r²SCAN gives the iron phosphide Fe$_9$P [P6$_3$/mmc, #194] a bulk modulus K of 163 GPa.
r2SCAN+U predicts that MnVSiO$_4$ [Pnma, #62] has a bulk modulus K of 135 GPa.
r²SCAN gives Mg$_3$Be$_4$CO$_2$N$_2$ [R-3m, #166] a bulk modulus K of 185 GPa.
r2SCAN+rVV10 predicts that the strontium molybdenum selenide SrMo$_6$Se$_6$ [P-3, #147] has a bulk modulus K of 49 GPa.
r²SCAN gives MgScTi3V3N8 [Cm] a bulk modulus K of 249 GPa.
r²SCAN predicts that Ti$_4$Mn$_6$GeSi [P-3m1, #164] has a bulk modulus K of 102 GPa.
r²SCAN gives the barium beryllium phosphide BaBe$_5$P$_4$ [I-4, #82] a bulk modulus K of 86 GPa.
r2SCAN+rVV10 gives intermetallic KBi$_2$ [C2/m, #12] a bulk modulus K of 20 GPa.
r²SCAN gives the hafnium molybdenum carbide HfMoC$_2$ [R3m, #160] a bulk modulus K of 294 GPa.
r²SCAN predicts that intermetallic Mn$_4$Ir$_3$Ga [I-4m2, #119] has a bulk modulus K of 180 GPa.
r²SCAN predicts that the cobalt titanium nitride CoTiN$_2$ [P3m1, #156] has a bulk modulus K of 212 GPa.
r2SCAN+U gives NiAsO4 [P21/c] a bulk modulus K of 189 GPa.